DFT results

CsNa₂BN₂ in #139 by DFT (PBEsol) => bulk modulus 44 GPa
MgTiRhGa in #216 by hybrid DFT (HSE06) => theoretical band gap 1.16 eV
CuNiO₂ in #47 by DFT (PBEsol) => density of states within about 0.4 eV of the Fermi level 0.459 states/eV per atom, highest zone-centre vibration of the computed cell 439.1 cm⁻¹, largest spin moment on one atom 1.328 μB
ScGaAlN₃ in #107, 7.5 GPa by DFT (r2SCAN) => lattice constant a 3.023 Å, lattice constant c 12.53 Å, density 5.327 g/cm³, mean distance to the nearest neighbour 2.014 Å, shortest distance from Al to its first shell of neighbours 1.963 Å, longest distance from Al to its first shell of neighbours 2.138 Å